First-principles data

compound, case, method, remark, standard Gibbs energy change at 25 °C [kJ/mol]
"aqueous conversion of [MoO2(C2H2O3)(OH)(H2O)]⁻ (distorted octahedral, singlet, ligand bound by 1 alcohol O and 1 carboxyl O) to [MoO3(C2H3O3)(H2O)]⁻ (octahedral, singlet, ligand bound by 1 alcohol OH and 1 carboxyl O, protonated at coordinated alcohol O)", "balanced by liquid water; ligand, in any protonation state: glycolate", LC-ωPBE-D3(BJ)/SMD//B3LYP-D4 with no outer waters, not checked against measurements, 24.8
"aqueous conversion of [Ag(NH2OH)(H2O)3]⁺ (roughly seesaw, singlet, ligand bound by 1 amine N, protonated at O on N) to [Ag(NH2OH)(H2O)2]⁺ (T-shaped, singlet, ligand bound by 1 amine N, protonated at O on N)", "balanced by liquid water; ligand, in any protonation state: hydroxylamine", LC-ωPBE-D3(BJ)/SMD//B3LYP-D4 with no outer waters, not checked against measurements, -4.2
"aqueous conversion of [TiO(OH)3]⁻ (tetrahedral, singlet) to [Ti(OH)5]⁻ (trigonal bipyramidal, singlet)", balanced with H2O(l), PBE0-D3(BJ)/SMD//B3LYP-D4 with no outer waters, not checked against measurements, 25.9
"aqueous conversion of [Zr(NO3)(OH)3(H2O)2] (distorted octahedral, singlet, ligand bound by 1 O) to [Zr(NO3)(OH)3(H2O)] (octahedral, singlet, ligand bound by 2 O)", "balanced by liquid water; ligand, in any protonation state: nitrate", LC-ωPBE-D3(BJ)/SMD//B3LYP-D4 with no outer waters, not checked against measurements, -1.3
"aqueous conversion of [Bi(H2PO4)(H2O)7]²⁺ (square antiprismatic, singlet, ligand bound by 1 phosphoryl O, protonated at phosphoryl O ×2) to [Bi(H2PO4)(H2O)5]²⁺ (pentagonal pyramidal, singlet, ligand bound by 1 phosphoryl O, protonated at phosphoryl O ×2)", "balanced by liquid water; ligand, in any protonation state: phosphate", PBE0-D3(BJ)/SMD//B3LYP-D4 with no outer waters, not checked against measurements, 3.7
"aqueous conversion of [Ge(C6H5O7)(OH)2(H2O)]⁻ (octahedral, singlet, ligand bound by 1 alcohol O and 2 carboxyl O, protonated at carboxyl O) to [Ge(C6H5O7)(OH)2]⁻ (square pyramidal, singlet, ligand bound by 1 alcohol O and 2 carboxyl O, protonated at carboxyl O)", "balanced by liquid water; ligand, in any protonation state: citrate", PBE0-D3(BJ)/SMD//B3LYP-D4 with no outer waters, not checked against measurements, 5.1
"aqueous conversion of [MoO2(C6H4NO2)(OH)(H2O)] (distorted octahedral, singlet, ligand bound by 1 carboxyl O and 1 ring N) to [MoO2(C6H4NO2)(OH)] (trigonal bipyramidal, singlet, ligand bound by 1 carboxyl O and 1 ring N)", "balanced by liquid water; ligand, in any protonation state: picolinate", LC-ωPBE-D3(BJ)/SMD//B3LYP-D4 with no outer waters, not checked against measurements, 9.3
"the aqueous conversion of [Pb(NH3)(OH)(H2O)2]⁺ (distorted seesaw, singlet) to [Pb(NH3)(OH)]⁺ (bent, singlet)", balanced by liquid water, r2SCAN-D4/SMD//B3LYP-D4 with no outer waters, not checked against measurements, 16.6
"aqueous conversion of [RuF(OH)5]²⁻ (octahedral, triplet) to [RuF(OH)5]²⁻ (octahedral, singlet)", -, r2SCAN-D4/SMD//B3LYP-D4 with no outer waters, not checked against measurements; a species may have a lower form, 75.5
"aqueous conversion of [ReO3(H3SiO4)(H2O)2] (distorted octahedral, singlet, ligand bound by 1 O, protonated at O ×3) to [ReO3(H3SiO4)] (tetrahedral, singlet, ligand bound by 1 O, protonated at O ×3)", "balanced by liquid water; ligand, in any protonation state: silicate", r2SCAN-D4/SMD//B3LYP-D4 with no outer waters, not checked against measurements, -12.9
"aqueous conversion of [AlF3(OH)]⁻ (tetrahedral, singlet) to [AlF3(OH)(H2O)]⁻ (trigonal bipyramidal, singlet)", balanced with H2O(l), LC-ωPBE-D3(BJ)/SMD//B3LYP-D4 with no outer waters, not checked against measurements, 29.4
"aqueous conversion of [Zn(C2H3O2)(H2O)5]⁺ (octahedral, singlet, ligand bound by 1 carboxyl O) to [Zn(C2H3O2)(H2O)4]⁺ (octahedral, singlet, ligand bound by 2 carboxyl O)", "balanced by liquid water; ligand, in any protonation state: acetate", LC-ωPBE-D3(BJ)/SMD//B3LYP-D4 with no outer waters, not checked against measurements, -0.1